| formula | case | theory | remark | result |
|---|---|---|---|---|
| one oxygen atom introduced into the amorphous Ta$_{36}$Si$_{14}$N$_{50}$ structure | mean over cells, most stable site half filled in equilibrium with ideal triplet O2 gas | PBEsol on rescaled r²SCAN geometries | not checked against measurements; the glass itself settled at a site, which makes this unsure; a cell of the glass isn't fully settled; a learned potential made the glass | log10 of the gas pressure in bar (25 °C) -128.4; log10 of the gas pressure in bar (100 °C) -100.7; log10 of the gas pressure in bar (400 °C) -51.6 |
| amorphous SiO$_2$ with 4.1 OH/nm² | reaction [C4H12NSi]* + Ru(acac)2(CO)2 → [C4H12NSi]Ru(acac)2(CO)* + CO (Ru(acac)2(CO)2 = bis(acetylacetonato)dicarbonylruthenium) at a full inhibitor layer of bis(dimethylamino)dimethylsilane (bound by SiMe2(NMe2)2 + H* → SiC4H12N* + C2H7N; 2.1 per nm²), less one molecule per cell,, cell footprint 1.45 nm², gas pressure set to 10 Pa | transition-state theory on rev-vdW-DF2//r²SCAN+rVV10 | not checked against measurements; one patch of a glass that a learned potential made; the reference layer relaxed to a lower form; the slab has a lower form; with estimated vibrations | log10 of the net rate per site in s⁻¹, ignoring competing reactions (150 °C) -20.6; log10 of the net rate per site in s⁻¹, ignoring competing reactions (250 °C) -17.3; log10 of the net rate per site in s⁻¹, ignoring competing reactions (350 °C) -15.0 |
| amorphous Al$_2$O$_3$ with 7.2 OH/nm² | reaction [C6H5N]H* + HfCl4 → [C6H5N]HfCl3* + HCl at a full inhibitor layer of aniline (bound by aniline + OH* → C6H6N* + H2O; 4.5 per nm²), less one molecule per cell,, lateral cell area: 1.11 nm² | r²SCAN+rVV10 | one patch of a glass that a learned potential made; the slab has a lower form | reacting H-Cl distance at the transition state 1.35 Å; reacting Hf-N distance at the transition state 2.08 Å; reacting N-H distance at the transition state 1.92 Å; reacting Hf-Cl distance at the transition state 2.68 Å |
| single Cu adatom on S-covered Rh(111) (θ_S = 0.25 ML) | - | transition-state theory on r²SCAN+rVV10 with PBEsol's prefactor | not checked against measurements; the program warned about an electronic state; the slab's magnetism may be an artefact; the added element's arrangement is assumed | rate per path of hopping in the easiest direction (25 °C) 2.6e+07 s⁻¹; rate per path of hopping in the easiest direction (100 °C) 2.3e+08 s⁻¹; rate per path of hopping in the easiest direction (250 °C) 2.8e+09 s⁻¹; rate per path of hopping in the easiest direction (400 °C) 1.1e+10 s⁻¹ |
| V_O in a-In-Ga-O (In:Ga = 1:5) | 180-atom model no. 5 | HSE06 + transition-state theory with r²SCAN prefactors | a learned potential made the glass; not checked against measurements | activation energy of the defect's diffusivity (charge +2, 100 to 400 °C) 1.47 eV; log10 of the diffusivity's Arrhenius prefactor in cm²/s (charge +2, 100 to 400 °C) -1.2 |
| β-Si$_3$N$_4$(0001) with OH and NH coverages of 6.0 and 6.0 nm⁻² | etch step (*N)2(*NH)Si(OH) + HCl(g) → (*N)2(*NH)SiCl + H2O(g) (HCl replacing OH), periodic slab with a lateral area of 1.50 nm² | r²SCAN+rVV10 | the surface is metastable, as it has a lower form; so low a frequency is only rough | lower bound on the transition state's imaginary frequency 179 cm-1 |
| reaction Co(tmeda)Cl* → Co(tmeda)* + Cl* on Co/Si-terminated CoSi(100) | tmeda: tetramethylethylenediamine | rev-vdW-DF2 | this method missed its lab check; the top lies below the separated reactants or products | activation barrier from the adsorbed reactant 0.40 eV |
| a 4-atom Rh cluster on bare TaC(100) | lowest flat-lying form | r²SCAN+rVV10 | - | shortest Rh-Rh distance within the cluster 2.72 Å; shortest distance to a surface C atom 1.89 Å; net Bader charge on the cluster -1.51 e; net Hirshfeld spin moment on the cluster 0.0 μB; adhesion energy against the free cluster frozen in this shape (positive if bound) 16.10 eV |